Simulation summary

| formula | space group | system | method | remark | interstitial C–vacancy binding energy without zero-point correction (positive = attractive) [eV] | C–vacancy binding energy (relative to interstitial C, positive for attraction, with r2SCAN ZPE correction) [eV] |
|---|---|---|---|---|---|---|
| nickel monosilicide (NiSi) | Pnma | C trapped at a vacancy of Ni, C coordination: 4 Si + 1 Ni | PBEsol on rescaled r2SCAN geometries | not checked against measurements | 1.71 | 1.71 |